According to transition-state theory on r2SCAN+rVV10 (no better than guessing on published processes), the initial uptake of tetrakis(ethylmethylamido)hafnium with no inhibitor on bare Cu(111) versus hydroxylated monoclinic HfO2(-111), with 2.3 terminal OH and 2.3 bridging OH per nm² (precursor partial pressure 10 Pa) (remark: this method missed its lab check on sticking probabilities; first steps on ideal surfaces, not a film's selectivity; this approach missed its lab check on selectivity; uptake on Cu(111) may be too high) has a log10 of the uptake rate on Cu(111) over that on crystalline HfO2 (150 °C) of 0.0, a log10 of the uptake rate on Cu(111) over that on crystalline HfO2 (250 °C) of 0.0 and a log10 of the uptake rate on Cu(111) over that on crystalline HfO2 (350 °C) of 0.0.